{"compound": "In₁₇Al₁₈SnP₃₆", "space_group": "Pm", "method": "r²SCANh", "magnetic moment [Bohr magnetons per atom]": 0.00}
{"compound": "Cs₄SrBr₆", "space_group": "R-3c", "method": "r²SCAN+rVV10", "magnetic moment [Bohr magnetons per atom]": 0.00}
{"compound": "PuOsSi", "space_group": "Pnma", "method": "r2SCAN", "magnetic moment [Bohr magnetons per atom]": 0.00}
{"compound": "NiAsO3", "space_group": "P1", "method": "r²SCAN+U+rVV10", "magnetic moment [Bohr magnetons per atom]": 0.00}
{"compound": "BiAsSe3", "space_group": "R3m", "method": "optB86b-vdW", "magnetic moment [Bohr magnetons per atom]": 0.00}
{"compound": "BaSn₃S₄", "space_group": "P2₁/m", "method": "HSE06+D3", "magnetic moment [Bohr magnetons per atom]": 0.00}
{"compound": "ErHg₂Pb", "space_group": "P4/mmm", "method": "r²SCAN+rVV10", "remark": "4f moments left out", "magnetic moment [Bohr magnetons per atom]": 0.00}
{"compound": "Ti₂Ge₃", "space_group": "Cmce", "method": "r2SCAN", "magnetic moment [Bohr magnetons per atom]": 0.00}
{"compound": "Li2HfO3", "space_group": "Cmmm", "method": "HSE06", "magnetic moment [Bohr magnetons per atom]": 0.00}
{"compound": "Li₃MnCr₂O₆", "space_group": "P-1", "method": "r2SCAN", "magnetic moment [Bohr magnetons per atom]": 0.00}
{"compound": "Bi₂AlS₄Br", "space_group": "C2/m", "method": "r²SCAN+D4", "magnetic moment [Bohr magnetons per atom]": 0.00}
{"compound": "SrAg₄In₈", "space_group": "I4/mmm", "method": "r2SCAN", "magnetic moment [Bohr magnetons per atom]": 0.00}
{"compound": "ZrGeTe₄", "space_group": "Cmc2₁", "method": "HSE06+D3", "magnetic moment [Bohr magnetons per atom]": 0.00}
{"compound": "Magnéli phase V₆O₁₁", "method": "r²SCAN+U+rVV10", "magnetic moment [Bohr magnetons per atom]": 0.47}
{"compound": "BaCaPrBiO₆", "space_group": "P-1", "method": "r2SCAN", "remark": "4f moments left out", "magnetic moment [Bohr magnetons per atom]": 0.00}
{"compound": "Ti₇VO₈(SO₄)₈", "space_group": "P1", "method": "r2SCAN", "remark": "the magnetic order is undecided", "magnetic moment [Bohr magnetons per atom]": 0.02}